Computed values

| Compound | Case | Method | Remark | Initial-state contribution to the O 1s binding energy shift from the average over O atoms in the defect-free film [eV] | Initial-state ΔBE(O 1s) vs. the same atom without the defect [eV] |
|---|---|---|---|---|---|
| InGaZnO4 in the amorphous state | O atom (bonded to 1 In and 3 Zn; 3.52 Å from the defect) at an O vacancy holding one H (charge -1; as H on metal; the missing O was bonded to 1 In, 1 Ga and 1 Zn; nearest metals In at 1.6 Å, Ga at 1.7 Å, Zn at 2.5 Å, Zn at 2.7 Å and Ga at 3.7 Å) | r²SCAN | not checked against measurements; a learned potential made the glass; metals trap two of the electrons, and in HSE06 such forms are almost never as stable as charge +1; without the cell's charged background, about 0.2 eV higher per unit of positive charge; with the core hole its sign may differ | -0.54 | -0.08 |